Computed values

1. In3TeSeS in Cm, No. 8, ε_biax = +2% in the (100) plane: PBE+D3(BJ) volume per atom 32 Å³ per atom
2. IrCu2NiAl4 in Pmm2, on the lattice of IrPt2NiAl4: GGA-PBEsol ⟨dNN⟩ 2.561 angstrom, average Cu-site bond length (14 nearest neighbors) 2.775 angstrom
3. cubic cesium lead fluoride, ε_biax = +0.75% in the (001) plane: GGA-PBE (remark: doubtful) frequency of the lowest Γ-point optical mode (negative values denote imaginary frequencies) -27.37 cm^-1
4. CsNa4 in Immm: LDA bulk modulus B 6 GPa